Computed values

| Compound | Space group | System | Theory | Remark | Result |
|---|---|---|---|---|---|
| SiH2I2* dissociation to SiH2I* + I* over Si-precovered, Si-terminated CoSi2(111) (16.1 adatoms/nm²) | - | simulation cell of 1.12 nm² in the surface plane | r2SCAN+rVV10//rev-vdW-DF2 | the same calculation in rev-vdW-DF2 missed its lab check on clean surfaces' barriers | activation energy from the adsorbed reactant 0.37 eV; reverse barrier height, Eb,rev, from products at infinite separation on the surface 1.64 eV; ETS − E(gas-phase reactant) -0.15 eV; ETS(covered) − ETS(clean), both relative to the gas phase 0.14 eV |
| elementary step HCOOH* → HCO* + OH* on Mo(110) at an F precoverage of 7.1 nm⁻² | - | simulation cell of 1.12 nm² in the surface plane | rev-vdW-DF2 | the barrier may be too high, as the path starts above the reactants' lowest state; the layer rearranges into a higher form than its reference, and a lower one may exist | d(C–O) at the transition state for the bond being cleaved 1.88 Å; magnitude of the imaginary frequency at the transition state in the rigid-slab approximation 287 cm-1; net adsorbate charge at the transition state from Bader analysis -0.87 e; ΔE_ZPE‡ for the forward reaction -0.07 eV |
| 4H-silicon carbide | - | sodium incorporated on the carbon sublattice (Na_C), 4H polytype, hexagonal C site, charge state +3, Na relaxed off-center, resembling a vacancy-interstitial pair, free-carrier scattering neglected, defect concentration 1×10²⁰ cm⁻³, directionally averaged | PBEsol (partly with r2SCAN force constants) + T-matrix and Boltzmann transport | the same calculation in r2SCAN missed its lab check on dopants that give free carriers; the defect's scattering is probably a little low; from a small supercell, whose images affect the defect strongly; rough, as a distortion around the defect is nearly unstable | κ_lat at 300 K with the defect modeled as a pure force-constant perturbation 129 W/m-K |
| gas-phase reaction MgCp2 + H2O → MgCp(OH) + CpH | - | - | CCSD(T)//PBE0-D3(BJ) | not checked against measurements | reaction enthalpy ΔHr at T = 298 K 35.9 kJ/mol |
| YPtSn | Pnma, #62 | r²SCAN geometry, b < a < c setting | hybrid DFT (HSE06) | - | Sharvin conductance per unit area through the (111) plane 0.444 ×10¹⁵ S/m² |
| MeOH adsorbed on Si(110), with one H on each top Si atom | - | coverage 0.80 per nm², intact | r2SCAN+rVV10 | not checked against measurements | Ead (negative values indicate attraction to the surface) -0.23 eV |
| amorphous InGaZnO4 (cooled at 3 K/ps) | - | O atom (bonded to 1 In, 2 Ga and 1 Zn; 3.75 Å from the defect) at interstitial H (charge -1; as a hydroxyl; nearest metals In at 2.3 Å, Ga at 2.5 Å, In at 2.5 Å, Ga at 2.8 Å and Zn at 3.0 Å) | DFT (r2SCAN) | not checked against measurements; a learned potential made the glass; metals trap two of the electrons, and in HSE06 such forms are almost never as stable as charge +1; without the cell's charged background, about 0.2 eV higher per unit of positive charge; with the core hole its sign may differ | initial-state O 1s core-level binding energy shift relative to the O average in the defect-free film 0.56 eV; initial-state chemical shift of the O 1s XPS binding energy from the same atom's defect-free value 0.12 eV |
| Cu (111), bare | - | (cyclopentadienyl)tris(dimethylamido)hafnium adsorbed on a full inhibitor layer of 1,2,4-triazole (bound by triazole → C2H2N3* + ½ H2; 5.4 per nm²), less one molecule per cell,, lateral cell area: 1.48 nm² | rev-vdW-DF2//r2SCAN+rVV10 | not checked against measurements; the inhibitors move aside, over an unknown barrier | E_ads of the molecule (negative = bound) -1.13 eV |